According to HSE06+BSE, Ca2MoSeO8 [#82] (sheared by +3.6% between the [110] and [001] axes) has a binding energy of the lowest zero-momentum exciton of 2.034 eV, an optical gap (lowest bright exciton) of 4.828 eV and a refractive index n at 589 nm with electron-hole interaction of 1.979.